DFT results

Within SevenNet-0 (machine-learned potential), PtPdGeSi (space group Pmn21) (+2% uniaxial strain along [001]) is found to have an energy relative to the unstrained cell of 0.948 meV/atom and a uniaxial stress, positive in tension of 0.949 GPa. Within PBE, tetragonal Co1 Fe2 Ni1 (space group P4/mmm) (remark: without LO-TO splitting) is found to have a highest zone-center phonon of 247 cm⁻¹.